Computed values

Sr2Bi2O5 (space group #62) by HSE06+D3 -> calculated energy gap 3.2 eV